formula, space group, method, remark, net moment [μB per atom]
tetragonal Ag2CdSiTe4, "I-42m, #121", r²SCAN+rVV10, -, 0.00
rhombohedral Y2Sc3Se5, "R-3m, #166", r2SCAN meta-GGA, -, 0.00
hexagonal Zr5Pb3, "P6_3/mcm, #193", r2SCAN meta-GGA, -, 0.00
rhombohedral In5Nb11O30, "R3m, #160", r2SCAN meta-GGA, -, 0.00
trigonal Ba3Pr4P5, "P-3m1, #164", r²SCAN+rVV10, 4f moments left out; the magnetic order is undecided, 0.09
rhombohedral ZnAs2Cl2, "R-3m, #166", rev-vdW-DF2, -, 0.00
rhombohedral Zr2H3S2, "R3m, #160", r2SCAN meta-GGA, -, 0.00
TiSn7O16, Immm, r2SCAN meta-GGA, -, 0.00
orthorhombic Ti5B4C3, "Cmmm, #65", r2SCAN meta-GGA, -, 0.00
monoclinic Y2Sc4Si6O21, "P2_1/c, #14", r2SCAN meta-GGA, -, 0.00
Ca3VO4, I4/mmm, r²SCAN+U, -, 0.00
orthorhombic SnGeS2, "Pmc2_1, #26", r²SCAN+rVV10, -, 0.00
monoclinic Co2AlGe2, "P2/m, #10", r²SCAN+rVV10, -, 0.00
cubic Ca3In2Si3O12, "Ia-3d, #230", r2SCAN meta-GGA, -, 0.00
trigonal Ba3SrHgMn2O9, "P321, #150", r²SCAN+U, -, 0.00
orthorhombic RhPTe, "Pbca, #61", r2SCAN meta-GGA, -, 0.00